Computed values

| formula | symmetry | system | method | remark | formation energy E$_{f}$ [eV] |
|---|---|---|---|---|---|
| Fe$_{6}$GaIr | R$\bar{3}$m | neutral $\mathrm{V_{Fe}}$ center (next to 4 Fe, 3 Ga and 1 Ir), 32-atom cell, μ$_{i}$ = μ$_{i}$(pure element) | PET-OMat-S (machine-learned potential) | - | 1.19 |
| ordered Mg$_{0.2}$Cd$_{0.8}$S$_{0.6}$Se$_{0.4}$ | P1 | neutral $\mathrm{V_{Se}}$ center (site 2 of 2), 30-atom cell, μ$_{i}$ = μ$_{i}$(pure element) | SOGGA | doubtful: it includes the strain energy of another functional's geometry | 2.53 |
| RuV$_{15}$ | Pm$\bar{3}$m | neutral $\mathrm{v_{V}}$ center (site 1 of 4), 32-atom cell, Ru-rich growth conditions | DFT-PBEsol | - | 2.87 |
| CaIn$_{6}$Pd$_{6}$ | C2/m | neutral $\mathrm{Ca_{In}}$ center (6-fold site), 26-atom cell, μ$_{i}$ = μ$_{i}$(pure element) | r²SCAN+D3(BJ)+SOC | doubtful: it includes the strain energy of another functional's geometry | 0.12 |
| CuF$_{6}$LiSr | P312 | neutral $\mathrm{He_{i}}$ center, 27-atom cell, μ$_{i}$ = μ$_{i}$(pure element) | SevenNet-l3i5+D3(BJ) (machine-learned potential) | - | -0.40 |
| CaGe$_{2}$Ir$_{2}$ | I4/mmm | neutral $\mathrm{V_{Ca}}$ center, 25-atom cell, μ$_{i}$ = μ$_{i}$(pure element) | PET-OMAD-S (machine-learned potential) | - | 3.08 |
| Br$_{6}$GeSbTl | P312 | neutral $\mathrm{Br_{i}}$ center, 27-atom cell, μ$_{i}$ = μ$_{i}$(pure element) | DFT-HSE06 | doubtful: it includes the strain energy of another functional's geometry | 1.42 |
| MgNb2Ir3 | P4/mmm | neutral Ir-on-Mg antisite, 24-atom cell, from the pure elements | DFT-HSE06 | doubtful: it includes the strain energy of another functional's geometry | 2.45 |